| Compound | Space group | Functional | a [angstrom] | Unit cell dimension b [angstrom] | Unit-cell parameter c [angstrom] | Calculated density [g/cm^3] | Average nearest-neighbor distance ⟨dNN⟩ [angstrom] | Minimum distance between any two atoms [angstrom] |
|---|---|---|---|---|---|---|---|---|
| La2Ir2Cu | Immm, No. 71 | r²SCAN | 4.312 | 5.817 | 8.527 | 11.27 | 2.742 | 2.594 |